{"compound": "silica (SiO2)", "space_group": "Ama2, #40", "system": "+2% biaxial strain in the (100) plane", "method": "MACE-MPA-0 (machine-learned potential)", "E(ε) − E(0) [meV atom⁻¹]": 2.538, "mean biaxial stress (tension positive) [GPa]": 1.319}